Simulation summary

When atomic site-swapping disorder in Al-Re compound Al6Re (Cmcm) (long-range order parameter S = 0.75, with 1 fully ordered and 0 fully disordered) is calculated with PBEsol (remark: the perfect host distorts too), the g(E_F), electronic density of states per atom at the Fermi level is 0.34 states/(eV atom) and the excess energy per atom over the defect-free crystal is 0.089 eV/atom. When tellurium-doped tetragonal-phase HfO2 (P42/nmc), doping level 12.5% of cation sites (zero pressure, one Hf28Te4O64 SQS) is calculated with LDA (remark: not checked against measurements; the tetragonal cell is distorted, and is tetragonal only on average), the theoretical bandgap energy (counting any defect levels) is 3.43 eV. When HF/fluorinated α-Al2O3(0001), θ(HF) = 5.8 nm⁻², bridging F before adsorption 15.3 nm⁻² (in-plane supercell area: 1.37 nm2) is calculated with r²SCAN+rVV10 (remark: a rebuilt layer, which a real surface needn't reach; from a provisional projection), the mean ICOHP per F-H bond, added F with 1 H neighbors is -9.13 eV and the avg. F-H bond order from ICOBI, added F on 1 H is 0.63. We ran r²SCAN-D4//PBE0-D3(BJ) on the gas-phase reaction Si(OMe)3(StBu) → Si(OMe)3 + StBu (remark: not checked against measurements) and found that its BDE_298 is 373.9 kJ mol⁻¹. When the gas-phase reaction IrF5 + H2 → IrHF4 + HF is calculated with r²SCAN-D4//PBE0-D3(BJ) (remark: not checked against measurements; oxidative addition wasn't searched), the Δ‡H (one step, 298 K, from separated reactants) is -11.8 kJ mol⁻¹. When the aqueous cleavage of the Si-N bond of Si(NH2)3-NHSiH3 (a cluster model of silicon nitride) by water (helped by H2SO4) (3 further explicit waters, etchant at 1 mol/L, its parts already together, associative path) is calculated with ωB97M-V/SMD//B3LYP-D4 (remark: this method missed its lab check; probably overstates the barrier, as another protonated group would leave first; another path, with a much lower barrier, may be taken instead; ωB97M-V's Si-N barriers are far below those from measured etch rates), the gas-phase electronic contribution to ΔG‡ at 25 °C is 20.8 kJ mol⁻¹, the continuum solvation contribution to the Gibbs energy of activation at 25 °C is 10.9 kJ mol⁻¹, the ZPE contribution to ΔG‡ at 25 °C is 2.1 kJ mol⁻¹, the thermal enthalpy part of the Gibbs energy barrier at 25 °C is -2.2 kJ mol⁻¹ and the entropy correction (-TΔS) to the Gibbs activation energy at 25 °C is 4.6 kJ mol⁻¹. When the titanium phosphide TiP (P63/mmc) (after r2SCAN structural relaxation) is calculated with LAK, the ballistic conductance per unit area across the (0001) plane is 0.268 ×10¹⁵ S/m², the ballistic conductance per unit area across the (10-10) plane is 0.355 ×10¹⁵ S/m², the ballistic conductance per unit area across the (11-20) plane is 0.367 ×10¹⁵ S/m² and the ballistic conductance per unit area across the (10-11) plane is 0.353 ×10¹⁵ S/m². When the carbon-gallium pair (C_O–Ga_Si) in alpha-quartz SiO2 (charge 0, spin 1/2, about C1 symmetry, nucleus: O with 1 Si at 1.60 Å and 1 Ga at 1.77 Å, 3.08 Å from the atom with the most spin) is calculated with HSE06, the ¹⁷O principal hyperfine coupling constant (smallest in magnitude) is -1.61 MHz, the intermediate-magnitude principal value of the ¹⁷O hyperfine tensor is -1.80 MHz, the largest-magnitude principal value of the ¹⁷O hyperfine tensor is -6.80 MHz and the core contribution to the ¹⁷O Fermi contact term is 1.15 MHz. When cyclo[C(CH2CH3)(Si)CHCHCHCH] adsorbed on Ru/Si-terminated CsCl-type RuSi(110) is calculated with rev-vdW-DF2 (remark: this method missed its lab check), the energy of formation from CH4(g), SiH4(g) and H2(g) is 5.82 eV. When the etch step Cl(g) → Cl (on the site's own Si), with the surface's Si-Si and Si-Si (the named bond) parted (the first reaction of Cl• near the Si-Si back bond of (*Si)2SiCl2; once the site has reacted with 1 Cl2) on Si(111) whose top-layer Si atoms each carry one Cl (in-plane supercell area: 1.15 nm2) is calculated with RPBE//r²SCAN+rVV10 (remark: not checked against measurements; an adsorbed atom starts beneath the surface; includes the strain of a crowded layer; its electronic state is in doubt; without the halogen atom's spin-orbit coupling), the product energy with respect to the separated reactants is -2.88 eV. We ran LAK on r²SCAN geometries on a Ga atom (bonded to 4 O; to 5 O without the defect; 2.32 Å from the defect) at an O vacancy holding one H (charge +1; as H on metal; the missing O was bonded to 3 Ga; nearest metals Ga at 1.8 Å, Ga at 2.0 Å, Ga at 2.3 Å, Zn at 3.2 Å and Ga at 3.3 Å) in amorphous GaZnO_x (Ga/Zn = 2/1) (remark: such values missed their lab check; a learned potential made the glass) and found that its ⁷¹Ga quadrupolar coupling constant C_Q is -12.9 MHz. We ran HSE06 on a tellurium-on-oxygen substitution in baddeleyite-type HfO2 (at the O site with 4 Hf neighbors (average distance 2.20 Å), spin moment 0 μB in the +6 charge state and 1 μB in the +5 charge state) (remark: it has rearranged away from the named sites; one charge is never the lowest (negative U); an unsure charge correction) and found that its mass-weighted lattice relaxation ΔQ between the +6 and +5 charge states is 6.73 amu^½ Å and its maximum ionic displacement between the +6 and +5 charge states is 1.00 Å. When the reaction Zr-O + HF → Zr-F + H-O of one molecule with one Zr-O bond in amorphous Zr2Al2O7 (at one 2.28 Å bond picked as typical, with the attacked Zr bonded to 8 O, and the leaving O to 2 Al and 2 Zr at angles of 99°, 102° and 135° to the bond) is calculated with r²SCAN+rVV10 (remark: a learned potential made the glass; other bonds change too; the molecule falls apart with no barrier; the attacked bond doesn't fully break), the reaction-energy zero-point correction ΔZPE (free gas and pristine glass as reference) is 0.13 eV. We ran a collision-limit estimate on ωB97M-V//PBE0-D3(BJ) with Lindemann falloff on the gas-phase reaction cyclo[CH(CH2CH3)CH2CH2CH2CH2CH2] → cyclo[CH(CH2)CH2CH2CH2CH2CH2] + CH3 (remark: not checked against measurements) and found that its log10 of the upper limit to the rate constant in s⁻¹ at 300 °C in 100 Pa of N2 is -14.9. We ran r²SCAN on B substituting for Si at the (011) twin boundary in C54 TiSi2 (one solute atom per 1.13 nm², with a the shortest axis and c the longest) (remark: not checked against measurements; the fracture surfaces are metastable) and found that its Δ(2γ_int) per solute atom in the Rice-Wang model, solute at its most stable site on either fracture surface (negative = embrittling) is -1.21 eV, its segregation-induced change in ideal work of fracture per unit area, solute at its most stable site on either fracture surface is -0.17 J/m2 and its surface segregation energy from a substitutional site in bulk TiSi2, solute at its most stable site on either fracture surface (negative if bound) is -1.79 eV. We ran HSE06 ΔSCF on r²SCAN geometries on the germanium-nitrogen pair (Ge_In–N_O) in bixbyite In2O3 (Ia-3) (charge 0, on the In site with 6 O at 2.18 Å, atom: N with 1 Ge at 1.92 Å and 3 In at 2.15 to 2.20 Å, part of the defect) (remark: such values missed their lab check) and found that its N 1s BE shift referenced to the nitrogen-on-oxygen defect with charge -1 is 0.74 eV. When the reaction HF + Te(GeH3)(GeH2OH) → TeH(GeH3) + GeH2F(OH) in aqueous solution (1 M undissociated species in pure water, implicit solvent only) is calculated with PBE0-D3(BJ)/SMD//B3LYP-D4 (remark: checked against only a few measurements; the continuum hydrates HF too weakly), the change in Gibbs energy on reaction at 25 °C is 0.0 kJ mol⁻¹. When the Co(CO)(NO)⁻ + N2⁺ ion-pair channel of gas-phase Co(CO)(NO)(N2) under electron impact is calculated with B2GP-PLYP-D3(BJ)//ωB97X-D3(BJ) (remark: not checked against measurements), the thermodynamic threshold energy at 0 K is 14.88 eV. When α-PbO2-like TiO2 with 2 Ti → Lu and 1 O vacancy per 8-formula-unit cell (most stable arrangement identified, cell fully relaxed at 0 GPa) is calculated with HSE06 on r²SCAN+rVV10 geometries (remark: the same calculation in r2SCAN+rVV10 missed its lab check; the α-PbO2-type cell is probably only metastable; the α-PbO2-type cell is partly reconstructed; these methods wrongly put other TiO2 phases below rutile; the α-PbO2-type cell's phonons weren't tested), the ΔE vs. rutile is -17.3 meV per formula unit. When perovskite-type SrZrO3 ((001) thin film at a biaxial misfit strain of 0%, Pnma symmetry) is calculated with PBEsol (remark: not checked against measurements), the lowest zone-center optical phonon frequency of the 20-atom cell without LO-TO splitting is 93 cm⁻¹ and the frequency of the hardest optical Γ mode in the 20-atom cell with no LO-TO correction is 775 cm⁻¹. We ran r²SCAN on a free-standing 3.1 nm thick (111) film of Cu (Fm-3m) (15 atomic layers, with 9 F atoms/nm² adsorbed in an ordered layer on the top face, 300 K, current along [10-1]) (remark: not checked against measurements) and found that its Sharvin conductance per unit width is 35.9 G₀/nm, its area-normalized ballistic conductance is 0.899 ×10¹⁵ S/m², its area-normalized ballistic conductance relative to bulk is 0.765, its conductivity ratio σ/σ_bulk assuming equal, constant relaxation times is 0.621 and its ballistic conductance relative to the clean film along the same crystal direction is 0.771. We ran r²SCAN+rVV10 on r²SCAN geometries on an interstitial Na impurity in a-Si:H with hydrogen concentration of 10 at.% (defect charge +1, ensemble average over cells) (remark: not checked against measurements; a learned potential made the glass; a saddle is unconfirmed) and found that its activation barrier for moving 10 Å from the ground-state site is 1.96 eV. We ran r²SCAN+rVV10//rev-vdW-DF2 on the surface reaction WOBr_ads → WBr_ads + O_ads on single-crystal W(110) (remark: the same calculation in rev-vdW-DF2 missed its lab check; further bonds break past the saddle) and found that its forward activation barrier from the adsorbed reactant is 0.99 eV. We ran ωB97X-D3(BJ) on gaseous WOI⁻ (triplet, anion of: iodooxotungsten) (remark: a ground state's spin is unsure) and found that its d(W–O) is 1.710 Å, its d(W–I) is 2.725 Å and its angle I-W-O is 151 °.